Calculated properties

Within LAK on r2SCAN geometries, a Ga atom (bonded to 4 O; to 5 O without the defect; 3.71 Å from the defect) at an O vacancy (charge +2; the missing O was bonded to 1 Ga and 3 Zn; nearest metals Zn at 2.0 Å, Zn at 2.3 Å, Zn at 2.5 Å, Ga at 3.2 Å and Ga at 3.2 Å) in amorphous gallium zinc oxide with an atomic Ga:Zn ratio of 1:1 (remark: such values missed their lab check; a learned potential made the glass; includes a lasting rearrangement of the glass) is found to have a quadrupole coupling C_Q of ⁷¹Ga of -28.2 MHz.
Within r²SCAN, a magnesium-for-scandium substitution (MgSc) in monoclinic Al$_{7}$ScN$_{8}$ (space group Cm) (alloy with an ordered atomic arrangement) is found to have a unpaired electrons (charge 0) of 1 and a unpaired electrons (charge -1) of 0.0.
Bis(acetylacetonato)dioxomolybdenum adsorbed on beta-Si$_{3}$N$_{4}$ (0001) with 6.0 OH and 6.0 NH groups per nm² (1.50 nm² of surface per supercell) was studied in transition-state theory on r2SCAN+rVV10 (remark: not checked against measurements; the slab has a lower form), where its Arrhenius activation energy of molecular desorption (250 °C) equals 1.30 eV, its log10 of the prefactor of molecular desorption in s⁻¹ (250 °C) equals 19.5, its log10 of the rate constant of molecular desorption in s⁻¹ (150 °C) equals 4.0, its log10 of the rate constant of molecular desorption in s⁻¹ (250 °C) equals 7.0, its log10 of the rate constant of molecular desorption in s⁻¹ (350 °C) equals 9.0 and its log10 of the rate constant of molecular desorption in s⁻¹ (450 °C) equals 10.4.
Within r2SCAN+rVV10, a surface O atom (bonded to 3 Ti, and to Hf of the adsorbate; 1.1 Å below the adsorbate-free surface's top heavy atom) beside the adsorbed product of the step HfCl4 → HfCl3* + Cl* on bare (110) surface of rutile TiO$_{2}$ (surface concentration Γ = 0.87 nm⁻²) (remark: the product may have lower forms) is found to have a shortest bond length O-Ti of 1.98 Å, a longest bond length O-Ti of 2.19 Å and a bond length O-Hf (to the adsorbate) of 2.32 Å.
a pair of neutral Ar and Y atoms in vacuum (lowest state found, positive when the dipole vector (− to +) points toward Y) was studied in scalar-relativistic r2SCAN, where its dipole moment (3.25 Å apart) equals -1.41 D and its dipole moment (3.5 Å apart) equals -1.01 D.
Within LAK + Boltzmann transport with a constant mean free path, Heusler SnNi$_{2}$Sc (r2SCAN-relaxed structure) (remark: not checked against measurements) is found to have a transverse orbital magnetoresistance Δρ/ρ (averaged over three axes, with field times mean free path at 100 T nm) of 1.1 %, a transverse orbital magnetoresistance Δρ/ρ (averaged over three axes, with field times mean free path at 1000 T nm) of 30 %, a longitudinal orbital magnetoresistance Δρ/ρ (averaged over three axes, with field times mean free path at 100 T nm) of 0.72 % and a longitudinal orbital magnetoresistance Δρ/ρ (averaged over three axes, with field times mean free path at 1000 T nm) of 14 %.
Within PBEsol, the hydrogen interstitial (H$_{i}$) in body-centered cubic Mo (in the energetically most favorable arrangement on its migration route) (remark: this method missed its lab check) is found to have a lowest principal value of the elastic dipole (positive if it expands the crystal) of 4.7 eV, a middle principal value of the elastic dipole (positive if it expands the crystal) of 5.2 eV and a highest principal value of the elastic dipole (positive if it expands the crystal) of 5.2 eV.
F on O's site next to a vacancy of Ge in rutile GeO2 (space group P42/mnm) (in its lowest form at each charge) was studied in HSE06 (remark: not checked against measurements), where its relaxation volume (charge -3, Fermi level at the valence band top) equals 8.3 Å³, its relaxation volume (charge -3, Fermi level at the conduction band bottom) equals -17.0 Å³, its slope of the formation energy with tensile biaxial strain in the (001) plane (charge -3, Fermi level at the valence band top) equals -240 meV/% and its slope of the formation energy with tensile strain under uniaxial stress along [100] (charge -3, Fermi level at the valence band top) equals -66 meV/%.
Within ωB97M-V//ωB97X-D3(BJ), the gas-phase dissociation GeF4(PH3)⁺ (in loosely held pieces) → GeF3(PH3)⁺ + F (remark: not checked against measurements) is found to have a dissociation energy at 0 K of 2.57 eV.
A tungsten-for-carbon substitution (WC) in 4H-SiC (4H polytype, C(h) site, neutral, W relaxed off-site into an interstitial-vacancy-like configuration) was studied in HSE06 (remark: from a small supercell, whose images affect the defect strongly), where its on-site force constant of W (softest direction) equals 22.9 eV/Å², its on-site force constant of W (intermediate direction) equals 36.6 eV/Å² and its on-site force constant of W (stiffest direction) equals 43.4 eV/Å².
The Sb vacancy at the antiphase boundary on (110) in GaSb (space group F-43m) (charge +1, relative to its site in the bulk) was studied in HSE06 on r2SCAN geometries (VASP) (remark: not checked against measurements), where its site energy (1.2 Å from the fault's middle, beside 3 Ga and 1 Sb) equals -0.840 eV and its site energy (3.2 Å from the fault's middle, beside 4 Ga) equals -0.025 eV.
the aqueous conversion of [Bi(C2H6O7P2)(H2O)6]⁺ (dodecahedral, singlet, ligand bound by 2 phosphoryl O, protonated at alcohol O and phosphoryl O ×2) to [Bi(C2H6O7P2)(H2O)4]⁺ (octahedral, singlet, ligand bound by 2 phosphoryl O, protonated at alcohol O and phosphoryl O ×2) (balanced by liquid water; ligand, in any protonation state: 1-hydroxyethane-1,1-diphosphonate) was studied in r2SCAN-D4/SMD//B3LYP-D4 with no outer waters (remark: not checked against measurements), where its standard Gibbs energy change at 25 °C equals 0.0 kJ/mol.
gaseous TaO(NH2)⁺ (doublet, cation of: amidooxotantalum) was studied in ωB97X-D3(BJ), where its Ta-O distance equals 1.669 Å, its Ta-N distance equals 1.900 Å and its N-Ta-O angle equals 100 degrees.
Within r2SCAN+rVV10//rev-vdW-DF2, the reaction Ta((CH3)3CN)(N(CH3)2)3(NH3)* → Ta((CH3)3CN)(N(CH3)2)3* + NH3* on N-terminated ε-TaN(10-11) (remark: this method puts whole depositions too far uphill) is found to have a reaction energy (each species adsorbed separately) of -1.70 eV.
Cu (fcc) sigma-7 (321)[$\bar{1}$11] symmetric tilt grain boundary with Zn solute (replacing copper 1.1 Å from the grain-boundary plane, one solute atom for every 0.96 nm²) was studied in r²SCAN (remark: this method missed its lab check), where its segregation energy from a substitutional site in bulk Cu (negative if bound) equals -0.08 eV.
Within B3LYP-D4/C-PCM, the first transition state in the aqueous cleavage of the Si-N bond of Si(NH2)3-NH2 (a cluster model of silicon nitride) by water (helped by ethylenediamine) (3 further explicit waters, etchant at 1 mol/L, associative path; at this point: Si-O forms and H transfer) is found to have a Si-N distance (bond to the leaving group) of 1.771 Å, a magnitude of the imaginary frequency of 733 cm-1, a Si-O distance (forming bond) of 2.009 Å and an angle between the forming bond and the bond to the leaving group of 86 degrees.
An unsupported 0.73-nm-thick nanosheet with (100) faces, made of cubic AlPt (space group P2$_{1}$3) (6-atomic-layer slab, Al/Pt termination on both sides, each cleaved 0.92 Å above the next Al/Pt layer, in-plane current along the more conductive <100> direction at 300 K) was studied in PBEsol + non-self-consistent spin-orbit coupling on rescaled r2SCAN geometries (remark: not checked against measurements), where its ballistic conductance per width (Fermi level shifted by -0.2 eV) equals 4.56 G₀/nm, its ballistic conductance per width (Fermi level shifted by -0.1 eV) equals 4.60 G₀/nm, its ballistic conductance per width (Fermi level shifted by +0.1 eV) equals 3.95 G₀/nm and its ballistic conductance per width (Fermi level shifted by +0.2 eV) equals 3.61 G₀/nm.
Within transition-state theory on RPBE//r2SCAN+rVV10, the etch step F2(g) → F (near the surface, with no covalent bond to it) + F (on 1 B) (F2 breaking its F-F bond) on monolayer h-BN (1.35 nm² cell) (remark: not checked against measurements; a spin crossing wasn't calculated) is found to have a log10 of the rate of crossing the barrier in s⁻¹ (from the gas at 1 Torr, per free site, 25 °C) of 1.0, a log10 of the rate of crossing the barrier in s⁻¹ (from the gas at 1 Torr, per free site, 250 °C) of 2.0, a log10 of the rate of crossing the barrier in s⁻¹ (from the gas at 1 Torr, per free site, 600 °C) of 2.7 and a log10 of the rate constant of crossing the barrier in s⁻¹ (from the adsorbed state, 25 °C) of 8.8.
A zirconium–oxygen divacancy (VZr–VO) in baddeleyite (ZrO$_{2}$) (charge -3, spin 1/2, on the O site with 3 Zr at a mean 2.09 Å, about C1 symmetry, nucleus: O with 4 Zr at 2.16 to 2.28 Å, 2.25 Å from the atom with the most spin) was studied in r2SCAN on HSE06 geometries (remark: in a test radical the isotropic part was over 25% off the all-electron value), where its isotropic ¹⁷O hyperfine coupling a equals -9.13 MHz and its axial ¹⁷O hyperfine coupling b (A∥ = a + 2b) equals -1.74 MHz.
The molybdenum interstitial (Mo$_{i}$) in cubic CoSi$_{2}$ (space group Fm$\bar{3}$m) was studied in RPBE + defect scattering theory (remark: not checked against measurements), where its residual resistivity in the dilute limit equals 15.0 μΩ cm per at.%.
Within r2SCAN+rVV10, the reaction AsH3(g) → AsH2* + H* (dissociative adsorption) at the two atoms of one dimer (bare Si and bare Si) on clean Si(001)-2x1 with its in-plane lattice constant changed by −1.5% (slab model with a 2.29 nm² lateral cell) is found to have a As-Si distance at the transition state (a bond that the reaction forms) of 2.40 Å, a H-Si distance at the transition state (a bond that the reaction forms) of 2.12 Å, a As-H distance at the transition state (a bond that the reaction breaks) of 1.64 Å and a lower bound on the transition state's imaginary frequency of 859 cm-1.
the InCl$_{2}$(H$_{2}$O)-SbH$_{2}$ + H$_{2}$O$_{2}$ reaction in water (In–Sb bond oxidation, cluster model of InSb) (reactants plus 3 explicit H2O, etchant conc. 1 M, multistep oxidative route) was studied in r2SCAN-D4/SMD//B3LYP-D4 (remark: this method missed its lab check; the change with temperature is unreliable; B3LYP-D4 and ωB97M-V disagree, so the saddle may be misplaced; the metal has fewer neighbors than in many solids, so may react far more easily than its film; the metal may hold too few waters; ωB97M-V's barriers on metals are below measured ones), where its log10 of the Eyring rate per bond in s⁻¹ (80 °C, 1 mol/L of etchant) equals 2.6.
An O atom (bonded to 3 In and 1 Zn; 2.51 Å from the defect) at interstitial H (charge -1; as a hydroxyl; nearest metals In at 2.4 Å, In at 2.6 Å, In at 2.6 Å, Ga at 2.7 Å and In at 3.0 Å) in amorphous 5:1:3 indium-gallium-zinc oxide was studied in LAK on r2SCAN geometries (remark: such values missed their lab check; a learned potential made the glass; the structure isn't a minimum in HSE06; it may ionize in a larger cell; metals trap two of the electrons, and in HSE06 such forms are almost never as stable as charge +1), where its quadrupole coupling C_Q of ¹⁷O equals 2.89 MHz.
Within harmonic transition-state theory on RPBE//rev-vdW-DF2, SiHCH3* → SiCH3* + H* on Ru(0001) (remark: a bond is so stretched that an adsorbate may be little more than its pieces) is found to have a log10 of the forward rate constant in s⁻¹ (200 °C) of 12.1, a log10 of the forward rate constant in s⁻¹ (300 °C) of 12.3 and a log10 of the forward rate constant in s⁻¹ (400 °C) of 12.5.
Mg substituting for Al at the Σ5 (210)[001] symmetric tilt grain boundary in L12 Al3Sc (2.68 solute atoms per nm²) was studied in r²SCAN, where its shortest Mg-Al distance equals 2.82 Å, its shortest Mg-Sc distance equals 3.01 Å and its expansion normal to the boundary, relative to the clean one equals 0.11 Å.
Hf(NO3)4 adsorbed on a full inhibitor layer of (dimethylamino)trimethylsilane (bound by SiMe3(NMe2) → SiC5H14N* + ½ H2; 2.0 per nm²) on clean W(110) (1.48 nm² slab cell, gas phase at 10 Pa) was studied in transition-state theory on r2SCAN+rVV10 (remark: not checked against measurements; the adsorbed precursor is ionized, so this holds only at about one per cell; with estimated vibrations), where its log10 of the equilibrium fractional coverage by the intact molecule, ignoring reactions (250 °C) equals -4.0.
Within r2SCAN on HSE06 geometries, a cobalt-for-zinc substitution (CoZn) in B4 ZnO (charge +1, spin 2, about Cs symmetry, nucleus: Zn with 4 O at 1.96 to 2.03 Å, 3.23 Å from the atom with the most spin, mean of 2 alike) (remark: the isotropic part lacks core polarization) is found to have an isotropic ⁶⁷Zn hyperfine coupling a of -0.48 MHz and an axial ⁶⁷Zn hyperfine coupling b (A∥ = a + 2b) of 0.26 MHz.
A random distribution of molybdenum vacancies in cubic Mo$_{3}$Si (space group Pm$\bar{3}$n) (defect-to-lattice-site ratio 3.1:100, corresponding to 4% of the molybdenum positions) was studied in PBEsol, where its density of states at the Fermi level equals 0.50 states/(eV atom).
One impact of a neutral 6.8 eV Xe atom on clean Pt(111) (45° off-normal incidence, aimed along a line 0.70 Å from one top-layer Pt atom and 1.57 Å from another, substrate temperature 0 K, depths relative to the highest substrate atom, negative above it) was studied in r2SCAN molecular dynamics (remark: one trajectory, not a mean), where its kinetic energy of the projectile (at 1.3 fs) equals 6.86 eV, its kinetic energy of the projectile (at 24 fs) equals 6.89 eV, its kinetic energy of the projectile (at 44.4 fs) equals 6.91 eV, its kinetic energy of the projectile (at 64.9 fs) equals 6.77 eV, its kinetic energy of the projectile (at 85.8 fs) equals 6.21 eV and its kinetic energy of the projectile (at 108.1 fs) equals 4.92 eV.
Cu migration by the vacancy mechanism in NiSi (space group Pnma) (on Ni's site, paired with a vacancy of Ni, axes b < a < c) was studied in optB86b-vdW on r2SCAN geometries (remark: the same calculation in r2SCAN missed its lab check), where its activation energy of diffusion at a fixed vacancy concentration equals 2.22 eV.
the gas-phase dissociation Si(OtBu)⁺ → Si⁺ + OtBu was studied in ωB97M-V//ωB97X-D3(BJ) (remark: not checked against measurements), where its dissociation energy at 0 K equals 6.84 eV.
Within ωB97M-V//ωB97X-D3(BJ), ion-pair production in the gas phase (e + GaH$_{2}$(PH$_{3}$) → PH$_{3}$⁺ + GaH$_{2}$⁻ + e) (remark: not checked against measurements) is found to have a thermochemical threshold energy at 0 K of 9.05 eV.